SbSn3Te2 in No. 107
functional: r²SCAN+rVV10
Im ε_inter at ħω = 0.5 eV: 61
Im ε_inter at ħω = 0.75 eV: 46
Im ε_inter at ħω = 1 eV: 48
Im ε_inter at ħω = 1.25 eV: 60
Im ε_inter at ħω = 1.5 eV: 67
Im ε_inter at ħω = 2 eV: 30

Hf6C2N3 in P-31m
functional: DFT-r2SCAN
Im ε_inter at ħω = 3 eV: 9.6
Im ε_inter at ħω = 5 eV: 8.5

Ag2Al2Zn3 in No. 12
functional: DFT-r2SCAN
Im ε_inter at ħω = 3 eV: 10
Im ε_inter at ħω = 5 eV: 2.6

BaPt2Sn2 in P4/nmm
functional: DFT-r2SCAN
Im ε_inter at ħω = 3 eV: 5.9
Im ε_inter at ħω = 5 eV: 7.5

Ga4Ni3Ru in No. 123
functional: DFT-r2SCAN
Im ε_inter at ħω = 3 eV: 9.4
Im ε_inter at ħω = 5 eV: 9.9

AsCaHfP in No. 160
functional: DFT-r2SCAN
Im ε_inter at ħω = 3 eV: 6.3
Im ε_inter at ħω = 5 eV: 10

As3Ba2Cu6 in No. 189
functional: DFT-r2SCAN
Im ε_inter at ħω = 3 eV: 7.8
Im ε_inter at ħω = 5 eV: 5.6

Pd4Pt2Zn in No. 12
functional: DFT-r2SCAN
Im ε_inter at ħω = 0.5 eV: 178
Im ε_inter at ħω = 0.75 eV: 100
Im ε_inter at ħω = 1 eV: 69
Im ε_inter at ħω = 1.25 eV: 46
Im ε_inter at ħω = 1.5 eV: 35
Im ε_inter at ħω = 2 eV: 20

Ag8Au2Zn in C2/m
functional: DFT-r2SCAN
Im ε_inter at ħω = 3 eV: 2.4
Im ε_inter at ħω = 5 eV: 4.1

NTiZr in No. 59
functional: DFT-r2SCAN
Im ε_inter at ħω = 0.5 eV: 38
Im ε_inter at ħω = 0.75 eV: 28
Im ε_inter at ħω = 1 eV: 21
Im ε_inter at ħω = 1.25 eV: 21
Im ε_inter at ħω = 1.5 eV: 26
Im ε_inter at ħω = 2 eV: 22

Ti4NbPt5 in P4/mmm
functional: DFT-r2SCAN
Im ε_inter at ħω = 3 eV: 16
Im ε_inter at ħω = 5 eV: 12

CaAg4Zn in Pmma
functional: DFT-r2SCAN
Im ε_inter at ħω = 3 eV: 3.2
Im ε_inter at ħω = 5 eV: 4.4

Hf6InAl in P4/mmm
functional: DFT-r2SCAN
Im ε_inter at ħω = 0.5 eV: 63
Im ε_inter at ħω = 0.75 eV: 54
Im ε_inter at ħω = 1 eV: 53
Im ε_inter at ħω = 1.25 eV: 44
Im ε_inter at ħω = 1.5 eV: 30
Im ε_inter at ħω = 2 eV: 27

LaSb4Y3 in No. 65
functional: r²SCAN+rVV10
Im ε_inter at ħω = 3 eV: 11
Im ε_inter at ħω = 5 eV: 10

Ca2MgRh3 in No. 194
functional: DFT-r2SCAN
Im ε_inter at ħω = 3 eV: 13
Im ε_inter at ħω = 5 eV: 4.8

BaMg2GaGe in I4mm
functional: DFT-r2SCAN
Im ε_inter at ħω = 3 eV: 13
Im ε_inter at ħω = 5 eV: 5.5

TiTaGaN in P-6m2
functional: DFT-r2SCAN
Im ε_inter at ħω = 3 eV: 15
Im ε_inter at ħω = 5 eV: 10

La2STe in No. 166
functional: r²SCAN+rVV10
Im ε_inter at ħω = 0.5 eV: 81
Im ε_inter at ħω = 0.75 eV: 40
Im ε_inter at ħω = 1 eV: 25
Im ε_inter at ħω = 1.25 eV: 18
Im ε_inter at ħω = 1.5 eV: 7.9
Im ε_inter at ħω = 2 eV: 2.9

MoV4W in No. 216
functional: DFT-r2SCAN
Im ε_inter at ħω = 0.5 eV: 27
Im ε_inter at ħω = 0.75 eV: 46
Im ε_inter at ħω = 1 eV: 42
Im ε_inter at ħω = 1.25 eV: 38
Im ε_inter at ħω = 1.5 eV: 40
Im ε_inter at ħω = 2 eV: 44

Bi2Na2OSc2 in No. 139
functional: DFT-r2SCAN
Im ε_inter at ħω = 3 eV: 11
Im ε_inter at ħω = 5 eV: 4.9

Hf3Si in No. 139
functional: DFT-r2SCAN
Im ε_inter at ħω = 3 eV: 18
Im ε_inter at ħω = 5 eV: 9.7

Ag6Ca5In in No. 71
functional: DFT-r2SCAN
Im ε_inter at ħω = 0.5 eV: 106
Im ε_inter at ħω = 0.75 eV: 61
Im ε_inter at ħω = 1 eV: 32
Im ε_inter at ħω = 1.25 eV: 20
Im ε_inter at ħω = 1.5 eV: 15
Im ε_inter at ħω = 2 eV: 8.4

TiW in No. 129
functional: DFT-r2SCAN
Im ε_inter at ħω = 3 eV: 18
Im ε_inter at ħω = 5 eV: 17

Al2CoHf in No. 63
functional: DFT-r2SCAN
Im ε_inter at ħω = 0.5 eV: 31
Im ε_inter at ħω = 0.75 eV: 28
Im ε_inter at ħω = 1 eV: 30
Im ε_inter at ħω = 1.25 eV: 32
Im ε_inter at ħω = 1.5 eV: 25
Im ε_inter at ħω = 2 eV: 22